First-principles data

## vanadium fluoride (V<sub>2</sub>F<sub>5</sub>) (space group P-1)
r2SCAN+U results
net moment: 0.71 μB/atom

## sodium manganese iodide (Na<sub>2</sub>Mn<sub>3</sub>I<sub>8</sub>) (space group R-3m)
r2SCAN+U results
net moment: 0.00 μB/atom

## NaZr2VF11 (space group C2/m)
r2SCAN meta-GGA results
net moment: 0.00 μB/atom

## manganese vanadium fluoride (Mn<sub>2</sub>VF<sub>6</sub>) (space group P-31m)
r2SCAN meta-GGA results
net moment: 0.78 μB/atom